[PBE] Cd4Te3Se (space group P-43m), Cl-for-Te substitution, 1 in 12: a-axis lattice constant = 6.524 Å, average bond length at the dopant site (4 nearest neighbors) = 2.908 Å, relative change in volume per atom = 0.422 %
[PBEsol] Ti2InN MAX phase, C-for-N substitution, 1 in 8: a-axis lattice constant = 3.069 Å, cell parameter along the c axis = 13.85 Å, average bond length at the dopant site (6 nearest neighbors) = 2.093 Å, relative change in volume per atom = 0.740 %
[PBEsol] LaAu (space group Cmcm), Y substituting for La, under -0.5% of biaxial strain in the (001) plane, 8.33% Y: a-axis lattice constant = 3.912 Å, cell length b = 11.31 Å, cell parameter along the c axis = 4.750 Å, average bond length at the dopant site (7 nearest neighbors) = 3.086 Å, relative change in volume per atom = -0.880 %
[PBEsol] SiGe7 (space group R3m), under +1.6% of biaxial strain in the (111) plane: a-axis lattice constant = 8.121 Å, cell parameter along the c axis = 9.719 Å
[PBE] Mo (space group Im-3m): a-axis lattice constant = 3.158 Å, crystal density = 10.11 g/cm3, mean NN distance = 2.735 Å, shortest interatomic distance d_min = 2.735 Å [experiment: a = 3.147 Å (bcc, 293 K), density 10.22 g/cm³ (>99% pure)]
[PBE] A15 Nb3Ga (space group Pm-3n), W-for-Nb substitution, 1 in 24: a-axis lattice constant = 5.168 Å, average bond length at the dopant site (14 nearest neighbors) = 2.980 Å, relative change in volume per atom = -0.456 %
[PBE+D3(BJ)] TaNb3S4Se4 (space group P3m1), In-for-Nb substitution (site 2 of 3), 1 in 9: a-axis lattice constant = 3.384 Å, cell parameter along the c axis = 24.08 Å, average bond length at the dopant site (6 nearest neighbors) = 2.750 Å, relative change in volume per atom = 1.729 %
[PBEsol] CoNi3Si8 (space group Cmmm): a-axis lattice constant = 7.568 Å, cell length b = 10.70 Å, cell parameter along the c axis = 3.789 Å
[PBEsol] PbSiGe2 (space group Pmm2): a-axis lattice constant = 4.151 Å, cell length b = 4.190 Å, cell parameter along the c axis = 5.984 Å
[PBEsol] InTaS2Se2 (space group P21/c), As-for-S substitution, 25% As: a-axis lattice constant = 6.286 Å, cell length b = 6.420 Å, cell parameter along the c axis = 6.437 Å, average bond length at the dopant site (3 nearest neighbors) = 2.569 Å, relative change in volume per atom = 1.999 %
[r2SCAN+rVV10] Ge2BiSbTe5 (space group R3m): a-axis lattice constant = 4.234 Å, cell parameter along the c axis = 54.06 Å
[PBEsol] H2MgO2, sheet: a-axis lattice constant = 3.148 Å, vertical distance between the top and bottom atoms = 3.987 Å, mean separation ⟨d⟩ between magnesium and its 6 closest neighbors = 2.088 Å
[r2SCAN] MgZnTe2 (space group R3m): a-axis lattice constant = 4.435 Å, cell parameter along the c axis = 43.82 Å
[PBE+D3(BJ)] MoSSe (space group Cm): a-axis lattice constant = 25.46 Å, cell length b = 3.210 Å, cell parameter along the c axis = 5.556 Å, lattice angle β of the conventional cell = 102.5 °
[PBE] SnSSe (space group Cm), As-for-Se substitution (site 3 of 3), 12.5% As: a-axis lattice constant = 13.20 Å, cell length b = 7.523 Å, cell parameter along the c axis = 7.696 Å, average bond length at the dopant site (3 nearest neighbors) = 2.752 Å, relative change in volume per atom = -0.292 %
[PBE] SnSTe, sheet: a-axis lattice constant = 3.896 Å, cell length b = 6.772 Å, mean NN distance = 2.709 Å, vertical distance between the top and bottom atoms = 3.650 Å, mean separation ⟨d⟩ between sulfur and its 3 closest neighbors = 2.624 Å
[PBE+D3(BJ)] W2MoNbS8 (space group P-6m2), Fe-for-W substitution, 1 in 6: a-axis lattice constant = 3.185 Å, cell parameter along the c axis = 23.85 Å, average bond length at the dopant site (6 nearest neighbors) = 2.323 Å, relative change in volume per atom = -0.947 %
[PBE] In2GaAl3N6 (space group P31m), Si-for-Al substitution, 1 in 9: a-axis lattice constant = 5.679 Å, cell parameter along the c axis = 5.384 Å, average bond length at the dopant site (4 nearest neighbors) = 1.827 Å, relative change in volume per atom = 0.177 %
[PBE+D3(BJ)] NbMo3S7Se (space group P3m1): a-axis lattice constant = 3.201 Å, cell parameter along the c axis = 24.16 Å
[r2SCAN] CrTiHfN3 (space group Imm2): a-axis lattice constant = 3.063 Å, cell length b = 4.366 Å, cell parameter along the c axis = 9.128 Å, crystal density = 8.715 g/cm3, mean NN distance = 2.120 Å, shortest interatomic distance d_min = 2.094 Å
[r2SCAN] MgZn2O3 (space group Pmm2), Ag-for-Zn substitution (site 3 of 3), 6.25% Ag: a-axis lattice constant = 3.236 Å, cell length b = 9.689 Å, cell parameter along the c axis = 4.572 Å, average bond length at the dopant site (4 nearest neighbors) = 2.209 Å, relative change in volume per atom = 1.225 %
[PBEsol] TaWMo (space group Fmm2): a-axis lattice constant = 3.177 Å, cell length b = 4.534 Å, cell parameter along the c axis = 13.41 Å, crystal density = 15.85 g/cm3, mean NN distance = 2.712 Å, shortest interatomic distance d_min = 2.689 Å
[rVV10] WMoS2Te2 (space group P3m1), vanadium-for-W substitution, 1 in 4: a-axis lattice constant = 3.416 Å, cell parameter along the c axis = 13.07 Å, average bond length at the dopant site (6 nearest neighbors) = 2.565 Å, relative change in volume per atom = -0.453 %
[LDA] S (space group P3121), substitutional As, under +1.5% of biaxial strain in the (0001) plane, 1 in 24: a-axis lattice constant = 4.392 Å, cell parameter along the c axis = 4.345 Å, average bond length at the dopant site (2 nearest neighbors) = 2.267 Å, relative change in volume per atom = -0.114 %
[PBEsol] ScInN2 (space group R-3m), Ge substituting for In, under -2% of biaxial strain in the (0001) plane ({111} on the underlying cubic axes), 1 in 7: a-axis lattice constant = 3.187 Å, cell parameter along the c axis = 15.70 Å, average bond length at the dopant site (6 nearest neighbors) = 2.202 Å, relative change in volume per atom = -0.293 %
[PBE+D3(BJ)] NbWS4 (space group P-6m2), Ta substituting for Nb, 1 in 4: a-axis lattice constant = 3.224 Å, cell parameter along the c axis = 12.00 Å, average bond length at the dopant site (6 nearest neighbors) = 2.447 Å, relative change in volume per atom = 0.156 %
[r2SCAN] Li2AuGe (space group F-43m), Ga substituting for Au, 1 in 8: a-axis lattice constant = 6.169 Å, average bond length at the dopant site (8 nearest neighbors) = 2.694 Å, relative change in volume per atom = -0.080 %
[r2SCAN] A15 Nb3Ge (space group Pm-3n), Ga substituting for Ge, 12.5% Ga: a-axis lattice constant = 5.146 Å, average bond length at the dopant site (12 nearest neighbors) = 2.894 Å, relative change in volume per atom = 0.087 %
[rev-vdW-DF2] Ge2BiSb3Te8 (space group Cm): a-axis lattice constant = 27.64 Å, cell length b = 4.300 Å, cell parameter along the c axis = 7.453 Å, crystal density = 6.551 g/cm3, mean NN distance = 2.998 Å, lattice angle β of the conventional cell = 95.19 °
[r2SCAN] PtIn2 (space group Fm-3m), Zn substituting for In, 1 in 16: a-axis lattice constant = 6.385 Å, average bond length at the dopant site (4 nearest neighbors) = 2.735 Å, relative change in volume per atom = -1.202 %
[PBE] AgCrTe2 (space group R3m): a-axis lattice constant = 4.110 Å, cell parameter along the c axis = 21.73 Å, crystal density = 6.503 g/cm3, mean NN distance = 2.744 Å, shortest interatomic distance d_min = 2.715 Å
[PBE] YB2C2 (space group P4/mbm), Ti-for-Y substitution, 1 in 8: a-axis lattice constant = 5.340 Å, cell parameter along the c axis = 3.513 Å, average bond length at the dopant site (16 nearest neighbors) = 2.651 Å, relative change in volume per atom = -2.124 %